monoclinic RhAs2 (rhodium diarsenide) in No. 14, V_As center, Wyckoff position 4e at (0.34, 0.63, 0.13) by r²SCAN with HSE06 band edges (remark: further charges may be stable) -> (0/-) acceptor level above the valence band 0.44 eV, (0/-) acceptor level below the conduction band 0.28 eV
m-hafnium dioxide, N_O–F_i by HSE (remark: N_O–F_i(+2) can rearrange into a lower defect; the host may rearrange around N_O–F_i(+2); N_O–F_i(0) can rearrange into a lower defect; N_O–F_i can rearrange into a lower defect) -> (2+/0) transition level above the valence band 1.85 eV, (2+/0) transition level below the conduction band 3.84 eV
sulvanite-type copper vanadium telluride, I_Te center by r²SCAN+rVV10 with HSE06 band edges (remark: further charges may be stable) -> (+/0) donor level above the valence band 0.40 eV, (+/0) donor level below the conduction band 0.69 eV
CaCu2O4 in I41/a, Fe on Cu's site by HSE -> (+/0) donor level above the valence band 1.41 eV, (+/0) donor level below the conduction band 0.86 eV
rhombohedral As4 Cd1 In4 S1 in No. 160, V_As center, site 3a: 0 0 0.95 by r²SCAN+rVV10 with HSE06 band edges (remark: further charges may be stable) -> (+/0) donor level above the valence band 0.47 eV, (+/0) donor level below the conduction band 0.00 eV
HfZrO4 in Pc, La on Zr's site next to a vacancy of O, an ordered alloy by HSE -> (-/3-) transition level above the valence band 5.20 eV, (-/3-) transition level below the conduction band 0.38 eV
HgBeS2 in I-42d, F on S's site by r²SCAN with HSE06 band edges -> (+/-) transition level above the valence band 1.58 eV, (+/-) transition level below the conduction band 0.91 eV
cuprite dicopper oxide, Zn_Cu–Zn_Cu by HSE -> (2+/+) double donor level above the valence band 0.74 eV, (2+/+) double donor level below the conduction band 1.29 eV, (+/0) donor level above the valence band 0.78 eV, (+/0) donor level below the conduction band 1.25 eV
orthorhombic B5 O12 Tm3 in No. 53, Mg_Tm center, 8i site at (0.14, -0.0, 0.31) by HSE (remark: further charges may be stable; 4f levels left out) -> (0/-) acceptor level above the valence band 0.68 eV, (0/-) acceptor level below the conduction band 6.49 eV
InP (indium monophosphide), Si_In–V_In by HSE (remark: Si_In–v_In(+1) can rearrange into a lower defect; the host may rearrange around Si_In–v_In(+1); Si_In–v_In can rearrange into a lower defect) -> (+/0) donor level above the valence band 0.16 eV, (+/0) donor level below the conduction band 1.19 eV
Sc2SeS2 in Immm, N on Se's site by HSE (remark: further charges may be stable) -> (0/-) acceptor level above the valence band 0.35 eV, (0/-) acceptor level below the conduction band 1.78 eV
HgCd2SeS2 in Cmc21, S vacancy by r²SCAN+rVV10 with HSE06 band edges (remark: further charges may be stable) -> (2+/0) transition level above the valence band 0.63 eV, (2+/0) transition level below the conduction band 0.76 eV
Ruddlesden-Popper rubidium tetrachlorocadmate, Li_Cd center by DD-RSH-CAM (remark: further charges may be stable) -> (+/0) donor level above the valence band 1.81 eV, (+/0) donor level below the conduction band 5.17 eV, (0/-) acceptor level above the valence band 2.08 eV, (0/-) acceptor level below the conduction band 4.91 eV
tetragonal Ag2 B1 Ga1 O4 in No. 82, Si_Ga center by DD-RSH-CAM -> (+/0) donor level above the valence band 3.17 eV, (+/0) donor level below the conduction band 0.04 eV
cubic K3 N11 P6 in No. 213, V_K center, site 4a: 0.38 0.38 0.38 by r²SCAN with HSE06 band edges (remark: further charges may be stable) -> (0/-) acceptor level above the valence band 0.83 eV, (0/-) acceptor level below the conduction band 4.57 eV
2H beta-gallium monoselenide, Br_Se center by HSE -> (+/0) donor level above the valence band 1.36 eV, (+/0) donor level below the conduction band 0.52 eV, (0/-) acceptor level above the valence band 1.45 eV, (0/-) acceptor level below the conduction band 0.43 eV
α-PbO2-type germanium oxide, H_i center by r²SCAN with HSE06 band edges -> (+/0) donor level above the valence band 3.96 eV, (+/0) donor level below the conduction band 0.02 eV
triclinic Ag2 Ga1 S4 Y1 in No. 1, Si_Ga center, site 1a: 0.97 0.58 0.57 by r²SCAN with HSE06 band edges -> (+/-) transition level above the valence band 1.27 eV, (+/-) transition level below the conduction band 0.48 eV
MgSe2O5 in Pbcn, Cu on Mg's site by HSE -> (0/-) acceptor level above the valence band 3.01 eV, (0/-) acceptor level below the conduction band 1.39 eV
monoclinic La1 O9 Ta3 in No. 12, H_i center by DD-RSH-CAM -> (+/0) donor level above the valence band 4.93 eV, (+/0) donor level below the conduction band 0.00 eV
beta-gallia in No. 12, V_Ga–H_i by PBE0 (remark: the host may rearrange around v_Ga–H_i(+1); v_Ga–H_i can rearrange into a lower defect) -> (+/-) transition level above the valence band 1.91 eV
CaSc2S4 in Pnma, interstitial Sc by r²SCAN with HSE06 band edges (remark: further charges may be stable) -> (3+/2+) triple donor level above the valence band 1.53 eV, (3+/2+) triple donor level below the conduction band 0.74 eV, (2+/+) double donor level above the valence band 1.87 eV, (2+/+) double donor level below the conduction band 0.40 eV
orthorhombic Al1 As3 Sr3 in No. 64, Nd_Sr center, 16g site at (0.18, 0.19, 0.87) by HSE (remark: further charges may be stable; 4f levels left out) -> (+/0) donor level above the valence band 1.51 eV, (+/0) donor level below the conduction band 0.08 eV
La2NBr2F in Ibam, interstitial H by r²SCAN with HSE06 band edges -> (+/-) transition level above the valence band 2.81 eV, (+/-) transition level below the conduction band 0.96 eV
orthorhombic Al1 Ga1 O3 in No. 33, V_Al center, site 4a: 0.19 0.16 0.41 by HSE -> (2-/3-) triple acceptor level above the valence band 2.39 eV, (2-/3-) triple acceptor level below the conduction band 2.89 eV
GaAs (gallium monoarsenide), N_As–S_As by HSE (remark: the host may rearrange around N_As–S_As(-1)) -> (+/-) transition level above the valence band 1.30 eV, (+/-) transition level below the conduction band 0.05 eV
orthorhombic Mo1 Se4 W1 in No. 35, F_Se center, Wyckoff position 4e at (0, 0.12, 0.33) by HSE -> (+/0) donor level above the valence band 0.72 eV, (+/0) donor level below the conduction band 0.78 eV
4H-SiC in P63mc, P on Si's site next to interstitial C by HSE -> (0/-) acceptor level above the valence band 2.08 eV, (0/-) acceptor level below the conduction band 1.06 eV
hexagonal dilithium peroxide, F_O center by HSE (remark: further charges may be stable) -> (0/-) acceptor level above the valence band 1.50 eV, (0/-) acceptor level below the conduction band 2.94 eV
rhombohedral Ba2 O16 Zr7 in No. 148, Zr_i center by HSE (remark: further charges may be stable) -> (4+/3+) transition level above the valence band 3.76 eV, (4+/3+) transition level below the conduction band 1.66 eV, (3+/2+) triple donor level above the valence band 4.39 eV, (3+/2+) triple donor level below the conduction band 1.04 eV, (2+/+) double donor level above the valence band 4.52 eV, (2+/+) double donor level below the conduction band 0.90 eV
GaAl2Sb3 in Cc, interstitial Sb by r²SCAN+rVV10 with HSE06 band edges -> (+/0) donor level above the valence band 0.28 eV, (+/0) donor level below the conduction band 1.30 eV, (0/-) acceptor level above the valence band 0.61 eV, (0/-) acceptor level below the conduction band 0.97 eV
monoclinic Ba2P2S6 (barium hexathiodiphosphate(IV)) in No. 14, H_i center by DD-RSH-CAM -> (+/-) transition level above the valence band 2.80 eV, (+/-) transition level below the conduction band 2.28 eV